According to DFT-r2SCAN, the jump of one host Si atom into a neighboring Si vacancy in HfSi2 (Cmcm) (3.41 Å jump with fractional vector -0.5, 0.2, 0, from the 4c Si site whose nearest neighbor is Si at 2.58 Å to the 4c Si site whose nearest neighbor is Si at 2.39 Å) (remark: not checked against measurements) has a saddle-point energy relative to the initial state of 1.76 eV and a reverse migration barrier of 1.07 eV.
At the rev-vdW-DF2 level, SiF₂(CH₃)₂ adsorbed on the Ru(0001) surface shows an intramolecular C–Si bond length of the adsorbed species of 1.85 angstrom and a longest intra-adsorbate Si-F bond length of 1.64 angstrom.